1. gas-phase protolysis Cu(acac)2 + HCl → Cu(acac)Cl + Hacac, Hacac: acetylacetone (enol), acac: acetylacetonate: transition-state theory with Eckart tunneling on ωB97M-V//ωB97X-D3(BJ) (remark: this method missed its lab check on rates) log10 rate constant (cm3 molecule-1 s-1, 100 °C, high-P limit) -16.4, log10 rate constant (cm3 molecule-1 s-1, 200 °C, high-P limit) -15.7, log10 rate constant (cm3 molecule-1 s-1, 300 °C, high-P limit) -15.2, log10 rate constant (cm3 molecule-1 s-1, 400 °C, high-P limit) -14.8
2. vapor-phase oxidative addition (OA) step CuCl + H$_{2}$O → CuH(OH)Cl: transition-state theory with Eckart tunneling on ωB97M-V//ωB97X-D3(BJ) (remark: this method missed its lab check on rates; needs a change of spin, so may be far slower; may be far slower at low pressure; a path in another spin may be far faster) log10 of the triplet-channel high-pressure limiting rate coefficient in cm³ molecule⁻¹ s⁻¹ at 100 °C -52.7, log10 of the triplet-channel high-pressure limiting rate coefficient in cm³ molecule⁻¹ s⁻¹ at 200 °C -44.1, log10 of the triplet-channel high-pressure limiting rate coefficient in cm³ molecule⁻¹ s⁻¹ at 300 °C -38.3, log10 of the triplet-channel high-pressure limiting rate coefficient in cm³ molecule⁻¹ s⁻¹ at 400 °C -34.3
3. gas-phase reaction Si(OCH3)3(CH2CH2CH3) + cyclo[OSiH2OSiH2OSiH2] → Si(OCH3)2(CH2CH2CH3)(OSiH2OSiH2OSiH2OCH3), second reactant: a molecular model of a siloxane ring of three Si; surface modeled: silica: transition-state theory with Eckart tunneling on r2SCAN-D4//ωB97X-D3(BJ) (remark: not checked against measurements; a lower saddle may exist) log10 rate constant (cm3 molecule-1 s-1, 100 °C, high-P limit) -23.4, log10 rate constant (cm3 molecule-1 s-1, 200 °C, high-P limit) -22.0, log10 rate constant (cm3 molecule-1 s-1, 300 °C, high-P limit) -21.1, log10 rate constant (cm3 molecule-1 s-1, 400 °C, high-P limit) -20.4
4. the gas-phase protolysis TaI5 + CH3OH → Ta(CH3O)I4 + HI: transition-state theory with Eckart tunneling on r2SCAN-D4//ωB97X-D3(BJ) (remark: the same calculation in ωB97M-V missed its lab check on rates) log10 rate constant (cm3 molecule-1 s-1, 100 °C, high-P limit) -12.9, log10 rate constant (cm3 molecule-1 s-1, 200 °C, high-P limit) -13.1, log10 rate constant (cm3 molecule-1 s-1, 300 °C, high-P limit) -13.3, log10 rate constant (cm3 molecule-1 s-1, 400 °C, high-P limit) -13.3